GGA-PBEsol run on C3Mo2W [Cm], (010) surface, 8.7 Å film finished: density of electronic states g(E) within roughly 0.2 eV on either side of the Fermi level = 0.424 states/eV per atom
r²SCAN run on Al4TaTi [Amm2], (010) surface, 3.9 Å film finished: density of electronic states g(E) within roughly 0.2 eV on either side of the Fermi level = 0.512 states/eV per atom
r2SCAN+D3(BJ)-ATM run on AlAu2Mg [P6_3/mmc] finished: density of electronic states g(E) within roughly 0.2 eV on either side of the Fermi level = 0.204 states/eV per atom
DFT-LDA run on CrGa2Mn [Fm-3m], (110) surface, 8.2 Å film finished: density of electronic states g(E) within roughly 0.2 eV on either side of the Fermi level = 0.903 states/eV per atom, spin polarization around the Fermi energy = -27.67 %, largest on-site spin moment = 2.520 μ_B
PBE+D3 run on rock-salt InN [Fm-3m], (001) surface, 7.1 Å film (remark: doubtful) finished: density of electronic states g(E) within roughly 0.2 eV on either side of the Fermi level = 0.149 states/eV per atom
GGA-PBE run on CRe2 [P6_3/mmc], (10-10) surface, 5.0 Å film finished: density of electronic states g(E) within roughly 0.2 eV on either side of the Fermi level = 0.674 states/eV per atom
r²SCAN run on C14 Mg2Y [P6_3/mmc], (10-10) surface, 15.6 Å film finished: density of electronic states g(E) within roughly 0.2 eV on either side of the Fermi level = 0.940 states/eV per atom
DFT-LDA run on CoNiSi2 [Pmm2], (110) surface, 8.7 Å film finished: density of electronic states g(E) within roughly 0.2 eV on either side of the Fermi level = 0.583 states/eV per atom, largest on-site spin moment = 0.000 μ_B
GGA-PBE run on Co2HfSi2 [I4/mmm], (100) surface, 7.4 Å film finished: density of electronic states g(E) within roughly 0.2 eV on either side of the Fermi level = 0.960 states/eV per atom
DFT-LDA run on O2V(R), (100) surface, 11.3 Å film finished: density of electronic states g(E) within roughly 0.2 eV on either side of the Fermi level = 0.648 states/eV per atom
r²SCAN run on CoNiGeSi [P21], (100) surface, 13.5 Å film finished: density of electronic states g(E) within roughly 0.2 eV on either side of the Fermi level = 0.406 states/eV per atom
RPBE run on MnP-type NiSi, (001) surface, 5.5 Å film finished: density of electronic states g(E) within roughly 0.2 eV on either side of the Fermi level = 0.578 states/eV per atom
r²SCAN run on Ge2Th3 [P4/mbm], (101) surface, 3.6 Å film finished: density of electronic states g(E) within roughly 0.2 eV on either side of the Fermi level = 1.239 states/eV per atom
GGA-PBEsol run on Si4TiZr [F222] finished: density of electronic states g(E) within roughly 0.2 eV on either side of the Fermi level = 0.358 states/eV per atom
GGA-PBEsol run on MoN2Ti [P-3m1] (remark: doubtful) finished: density of electronic states g(E) within roughly 0.2 eV on either side of the Fermi level = 0.266 states/eV per atom, average vF = 3.508 10⁵ m/s
r²SCAN run on Zr2Ag, (001) film, about 12 Å thick, with Ti for the outermost Zr (remark: doubtful) finished: density of electronic states g(E) within roughly 0.2 eV on either side of the Fermi level = 0.724 states/eV per atom, spin polarization around the Fermi energy = 12.83 %